Simulation summary

compound  space group  case  functional  mean atomic volume [A^3/atom]
Ca6Se3O2  No. 12  -  DFT (r2SCAN)  22.7
ordered Zn0.5Hg0.5PbO3  No. 146  -  MACE-MPA-0 (machine-learned potential)  13.8
Ge3P4  No. 176  -  PET-MAD-S 1.6 (machine-learned potential)  23.8
W2GaC  P63/mmc  at 6 GPa  MS-PBEl  12.8
HgZnS2  Pmn21  -  DFT-LDA  21.3
NiRuTaW  No. 47  -  hybrid DFT (HSE06)  14.2
MoHfSi2C4  No. 156  -  HISS  12.1
half-Heusler SnPtMg  -  -  DFT (r2SCAN)  20.8